DFT results

1. C6H14ClNO5 in P21: r2SCAN+rVV10 hole mass (at 10° from [10−1]) 12 m_e, hole mass (at 4° from [101]) 16 m_e, hole mass (along b) 40 m_e
2. RbKUO4 in I4mm: DFT (r2SCAN) hole mass (in the ab plane) 3.7 m_e, hole mass (along c) 5.7 m_e